{"formula": "surface reaction cyclo[CH(SiH2)CHCHCHCH]* -> cyclo[CH(SiH)CHCHCHCH]* + H* on the (131) face of C54 TiSi2, Si/Ti-terminated, in the a < b < c setting", "xc": "rev-vdW-DF2", "TS Si···H distance (bond cleavage) [Å]": 1.99, "modulus of the imaginary harmonic frequency of the transition structure on a rigid slab [cm⁻¹]": 695, "q_ads(TS), net Bader charge [e]": -1.58, "ZPE correction to E_a,fwd [eV]": -0.08}
{"formula": "*SiH4 + *F → *SiH3 + *HF on tetragonal MoSi2(112), Si-terminated, with 9.7 F/nm² preadsorbed", "case": "1.24 nm² cell", "xc": "rev-vdW-DF2", "remark": "the surface itself rearranges; the layer rearranges into a higher form than its reference, and a lower one may exist; may include a further rebuilding of the surface", "TS Si···H distance (bond cleavage) [Å]": 1.98, "H···F distance in the TS geometry (bond making) [Å]": 1.16, "modulus of the imaginary harmonic frequency of the transition structure on a rigid slab [cm⁻¹]": 768, "q_ads(TS), net Bader charge [e]": -0.21, "ZPE correction to E_a,fwd [eV]": -0.10}
{"formula": "the reaction SiHC(CH3)(NCH3)2* → SiC(CH3)(NCH3)2* + H* on Ni/Si-terminated NiSi(010) (axes b < a < c)", "xc": "rev-vdW-DF2", "remark": "the surface itself rearranges", "TS Si···H distance (bond cleavage) [Å]": 1.82, "modulus of the imaginary harmonic frequency of the transition structure on a rigid slab [cm⁻¹]": 398, "q_ads(TS), net Bader charge [e]": -1.15, "ZPE correction to E_a,fwd [eV]": -0.04}
{"formula": "dissociation of adsorbed SiH3CH3 into SiH2CH3* and H* on the Co/Si-terminated (100) surface of CoSi at an EtCp precoverage of 1.9 nm⁻²", "case": "1.56 nm² cell", "xc": "rev-vdW-DF2", "TS Si···H distance (bond cleavage) [Å]": 2.57, "modulus of the imaginary harmonic frequency of the transition structure on a rigid slab [cm⁻¹]": 415, "q_ads(TS), net Bader charge [e]": -0.26, "ZPE correction to E_a,fwd [eV]": -0.08}